Calculated properties

Formula; Symmetry; System; Method; Remark; Highest phonon wavenumber at q = 0 (without LO–TO splitting) [cm-1]
Ba3HfO9TiZr; P3m1, No. 156; (0001) plane strained biaxially by +2%; r²SCAN; without LO-TO splitting; 755
L10 iron platinum; -; in the unit cell of RuPt; HSE06; without LO-TO splitting; 231
AgTi3; Pm-3n, No. 223; (001) plane strained biaxially by -1%; EAM (force field); without LO-TO splitting; 389
TaNi2Al; P4/mmm; -; r²SCAN; without LO-TO splitting; 326
HfNiP; P-6m2; -1.2% biaxial strain in the (0001) plane; PET-OMAD-S (machine-learned potential); without LO-TO splitting; 474
Au5Sc; F-43m, No. 216; in the unit cell of YAu5; r²SCAN; without LO-TO splitting; 226
SnTi3; Pm-3m, No. 221; -; BEEF-vdW; without LO-TO splitting; 238
InAu2AsS4; P1; at 2 GPa; r²SCAN; without LO-TO splitting; 371
HfK2PbTe4; P2/m, No. 10; -; r²SCAN; without LO-TO splitting; 149
AlCoIrTi; F-43m, No. 216; in the unit cell of HfIrCoAl; r²SCAN; without LO-TO splitting; 274
Zn5S2Se3; Imm2; -; r²SCAN; without LO-TO splitting; 327
cubic zirconium mononitride; -; applied [001]–[110] shear of +6.75%; r²SCAN; without LO-TO splitting; 492
Ag2O4SiZn; Pc, No. 7; uniaxial [001] strain of +1%; PET-MAD-S 1.6 (machine-learned potential); without LO-TO splitting; 905
CGa2Hf6; P4/mmm, No. 123; -; PBEsol; without LO-TO splitting; 640
AgAlSn2Sr; I-4m2, No. 119; -; PET-OMat-S (machine-learned potential); without LO-TO splitting; 215
C4NbV3; Pm-3m, No. 221; -; GFN1-xTB (tight binding); without LO-TO splitting; 764
GaLuTe3; Cmc21, No. 36; -; HSE06+D3(BJ); without LO-TO splitting; 235
CdHg3Te5Zn; R3m, No. 160; -; PET-OMat-S (machine-learned potential); without LO-TO splitting; 167
MnNi3Ga2; P-3m1; +0.75% biaxial strain in the (0001) plane; r²SCAN; without LO-TO splitting; 267
Ba4Ge3O10; I4/mmm, No. 139; uniaxial [110] strain of +1.5%; r²SCAN; without LO-TO splitting; 613
CuIr3; Cmmm; +2.4% uniaxial strain along [100]; PET-OMat-S (machine-learned potential); without LO-TO splitting; 207
F6PbW; Fm-3m, No. 225; -; PBEsol; without LO-TO splitting; 589
Co2Zn2Ge; P-3m1; -0.8% uniaxial strain along [11-20]; r²SCAN; without LO-TO splitting; 298
AsRuSb; P21/c, No. 14; -; r²SCAN; without LO-TO splitting; 286